{"compound": "monoclinic WBC", "space_group": "P2/m", "system": "1:1 superlattice", "method": "HISS", "density of electronic states g(E) within roughly 0.4 eV on either side of the Fermi level [states/eV per atom]": 0.224}
{"compound": "CV2", "space_group": "P-3m1", "method": "v2-sregTM", "remark": "doubtful: the average over energy may be far from the value at the Fermi level itself, and can even change the other way", "density of electronic states g(E) within roughly 0.4 eV on either side of the Fermi level [states/eV per atom]": 0.576}
{"compound": "tetragonal SmSc2Pd3", "space_group": "P4/mmm", "method": "PBEsol+SOC", "density of electronic states g(E) within roughly 0.4 eV on either side of the Fermi level [states/eV per atom]": 1.669, "highest spin magnetic moment among all atomic sites [Bohr magnetons]": 5.448, "maximum magnitude of the site-projected orbital moment [Bohr magnetons]": 1.797}
{"compound": "L21 TaNi2Al", "method": "PBEsol+SOC", "density of electronic states g(E) within roughly 0.4 eV on either side of the Fermi level [states/eV per atom]": 0.625}
{"compound": "monoclinic VIr2", "space_group": "C2/m", "method": "r2SCAN+D3(BJ)", "density of electronic states g(E) within roughly 0.4 eV on either side of the Fermi level [states/eV per atom]": 0.868}
{"compound": "tetragonal Ba2Mg4Au2ZnCd", "space_group": "P4mm", "system": "1:1 superlattice", "method": "GGA-PBEsol", "density of electronic states g(E) within roughly 0.4 eV on either side of the Fermi level [states/eV per atom]": 0.635}
{"compound": "cubic TiNbCo4", "space_group": "F-43m", "system": "1:1 superlattice", "method": "r²SCAN", "density of electronic states g(E) within roughly 0.4 eV on either side of the Fermi level [states/eV per atom]": 1.202, "spin polarization near EF [%]": 4.86, "highest spin magnetic moment among all atomic sites [Bohr magnetons]": 1.446}
{"compound": "orthorhombic YSi3", "space_group": "Cmcm", "method": "vdW-DF", "density of electronic states g(E) within roughly 0.4 eV on either side of the Fermi level [states/eV per atom]": 0.341}